Relaxed structures from a DFT study of Sc on Hf's site next to Zr on Hf's site in HfO2 (P21/c)

They can include metastable forms, forms that only their symmetry keeps from distorting, and reference structures, such as a clean host or a free molecule. Many lattices were held, and may come from another functional. Learned potentials proposed many of the starting structures, and made any amorphous part.

A supercell with the defect (46 Hf, 96 O, 1 Sc and 1 Zr atoms, net moment 1 μB), relaxed in HSE06:
144
Lattice="-4.2489 10.3633 -5.2169 4.2489 10.3633 5.2169 11.0918 -5.1816 -5.2374" pbc="T T T"
Sc 7.672 5.286 -8.874
O 6.122 6.512 -7.938
O 6.613 3.812 -7.715
O 6.651 9.034 -7.742
O 8.495 6.075 -7.053
O 8.492 11.233 -7.064
O 8.474 0.868 -7.044
O 3.351 6.045 -7.033
Hf 5.079 4.969 -6.76
Hf 5.086 10.138 -6.762
Hf 7.294 2.371 -6.315
Zr 7.303 7.536 -6.335
Hf 2.192 7.556 -6.312
O 9.03 -1.72 -6.038
O 3.903 3.459 -6.018
O 9.017 3.465 -6.047
O -1.2 8.636 -6.032
O 3.908 8.64 -6.033
O 9.022 8.658 -6.017
O 10.875 -3.895 -5.372
O 10.852 1.244 -5.352
O 10.857 6.434 -5.353
O 5.734 11.623 -5.351
O 10.846 11.599 -5.351
O 5.736 1.255 -5.342
O 0.629 6.441 -5.34
O 5.728 6.427 -5.326
O 0.614 11.637 -5.332
O 6.217 3.923 -5.111
O 1.105 9.12 -5.116
O 6.202 9.117 -5.113
O 8.05 1.718 -4.432
O 2.933 6.908 -4.426
O 8.052 6.888 -4.423
O -2.115 12.054 -4.41
O 2.925 12.09 -4.427
O 8.046 12.066 -4.447
Hf 9.777 -2.407 -4.15
Hf 9.763 2.811 -4.157
Hf 9.761 7.983 -4.152
Hf 9.755 13.167 -4.155
Hf 4.649 2.807 -4.143
Hf -0.472 8.003 -4.139
Hf 4.655 7.989 -4.147
Hf -0.344 13.225 -4.132
Hf 4.652 13.169 -4.148
Hf 6.883 0.211 -3.708
Hf 11.981 0.211 -3.716
Hf 1.757 5.412 -3.705
Hf 6.869 5.396 -3.702
Hf 11.989 5.391 -3.711
Hf 1.766 10.574 -3.691
Hf 6.87 10.578 -3.706
Hf 11.979 10.578 -3.715
Hf 6.869 15.759 -3.706
O 8.594 -0.881 -3.429
O 3.47 4.312 -3.414
O 8.587 4.306 -3.424
O -1.608 9.517 -3.432
O 3.48 9.494 -3.419
O 8.583 9.483 -3.416
O 3.484 14.685 -3.424
O 8.573 14.662 -3.422
O 5.311 1.331 -2.729
O 10.426 1.332 -2.747
O 0.189 6.523 -2.727
O 5.306 6.518 -2.728
O 10.424 6.509 -2.74
O 0.217 11.725 -2.725
O 5.306 11.696 -2.737
O 10.416 11.683 -2.742
O 5.303 16.883 -2.735
O 5.786 -1.335 -2.509
O 5.778 3.845 -2.503
O 10.895 3.844 -2.516
O 0.665 3.856 -2.51
O 0.684 9.036 -2.499
O 5.784 9.026 -2.501
O 10.899 9.023 -2.516
O 0.688 14.231 -2.504
O 5.782 14.206 -2.505
O 2.494 0.878 -1.751
O 7.619 0.866 -1.823
O 2.499 6.06 -1.822
O 7.614 6.052 -1.812
O 12.734 6.055 -1.83
O 2.509 11.232 -1.81
O 7.615 11.237 -1.82
O 2.502 16.421 -1.808
Hf 4.224 -0.217 -1.527
Hf -0.91 4.971 -1.53
Hf 4.211 4.973 -1.54
Hf 9.335 4.967 -1.542
Hf 4.222 10.146 -1.532
Hf 9.333 10.147 -1.544
Hf -0.912 10.154 -1.55
Hf -0.895 15.322 -1.519
Hf 4.222 15.334 -1.535
Hf 1.293 2.407 -1.134
Hf 6.455 2.371 -1.106
Hf 11.552 2.37 -1.105
Hf 1.322 7.56 -1.087
Hf 6.443 7.559 -1.094
Hf 11.56 7.553 -1.101
Hf 1.33 12.731 -1.078
Hf 6.442 12.739 -1.09
Hf 1.314 17.932 -1.074
O 3.049 3.47 -0.786
O 8.161 3.457 -0.82
O 13.247 3.472 -0.82
O 3.043 8.644 -0.802
O 8.156 8.651 -0.807
O 3.045 13.826 -0.813
O 4.88 6.444 -0.119
O 9.986 6.442 -0.129
O 4.877 11.619 -0.124
O 0.268 3.906 0.113
O 5.385 3.948 0.104
O 10.462 3.926 0.098
O 0.239 9.097 0.113
O 5.353 9.113 0.113
O 10.471 9.108 0.096
O 0.246 14.28 0.109
O 5.35 14.294 0.104
O 0.202 19.432 0.091
O 2.081 6.877 0.789
O 7.187 6.924 0.798
O 12.297 6.892 0.779
O 2.076 12.077 0.794
O 7.174 12.086 0.812
O 2.058 17.274 0.806
Hf 3.783 7.991 1.08
Hf 8.909 8 1.072
Hf 3.784 13.175 1.064
Hf 6.031 5.431 1.528
Hf 6.003 10.573 1.523
O 2.584 4.224 1.815
O 2.614 9.488 1.815
O 7.727 9.509 1.809
O 2.611 14.677 1.8
O 4.437 6.52 2.492
O 4.453 11.709 2.48
O 4.925 9.039 2.719
Hf 3.361 10.148 3.712
